Calculated properties

Calculations on NbN on GaN with an interlayer of 11 aluminum nitride planes followed by two gallium nitride planes (strain −1%, indium in plane no. 2 of the channel) with LDA (remark: planes in order from the GaN) yield a sheet density of 33.2 10¹²/cm², a mean barrier height of 1.80 eV, a least buckling of a nitride plane of 0.56 Å, a depth of the electron gas of 3.40 Å and a subband splitting of 0.977 eV. Calculations on TiN-gated GaN with a 9-monolayer nitride barrier (layer sequence 7×Al, 2×Ga) and In in channel monolayer 3 at strain ε = −1% with DFT (PBEsol) (remark: planes in order from the GaN) yield a sheet density of 14.6 10¹²/cm², a mean barrier height of 1.81 eV, a least buckling of a nitride plane of 0.58 Å, a depth of the electron gas of 5.71 Å and a subband splitting of 1.04 eV. Calculations on NbC/AlN (14 ML)/GaN at −2% strain with In in channel layer 4 with PBE (remark: planes in order from the GaN) yield a sheet density of 25.4 10¹²/cm², a mean barrier height of 2.07 eV, a least buckling of a nitride plane of 0.60 Å, a depth of the electron gas of 8.09 Å and a subband splitting of 1.15 eV.